First-principles data

RPBE on rescaled rev-vdW-DF2 geometries run on B_Mo in MoSi2(112) (tetragonal, Si-terminated, site depth 3.1 Å), B moves off-site on relaxation (remark: the same calculation in rev-vdW-DF2 missed its lab check on pure metals; a host atom moved far off its site; metastable, as the impurity lies lower away from the site) finished: substitution energy E_sub with BH3 gas minus 3/2 H2 as the B reservoir and solid Mo as the Mo reservoir = 2.83 eV
r2SCAN+rVV10 on rescaled rev-vdW-DF2 geometries run on Ge in place of one Ta atom 1.2 Å below the Si-terminated TaSi2(10-12) surface, Ge relaxes off the site (remark: the same calculation in rev-vdW-DF2 missed its lab check on pure metals) finished: E_sub (Ge replacing Ta, solid Ge and Ta as references) = 2.31 eV, energy change on moving the impurity to this site from an equivalent site 4.2 Å below the surface = -2.49 eV
BEEF-vdW on rescaled rev-vdW-DF2 geometries run on Al in place of one Sc atom 0.2 Å below the Al/Sc-terminated Al3Sc(111) surface (remark: the same calculation in rev-vdW-DF2 missed its lab check on pure metals) finished: E_sub (Al replacing Sc, solid Al and Sc as references) = 1.75 eV, energy change on moving the impurity to this site from an equivalent site 4.9 Å below the surface = -0.84 eV
RPBE on r2SCAN geometries run on substitutional Au on the Zr site in amorphous Zr61Ni39, sample mean, one value per site (remark: not checked against measurements; a learned potential made the glass; only 2 sites gave a value) finished: substitution energy relative to bulk Au and bulk Zr = -0.26 eV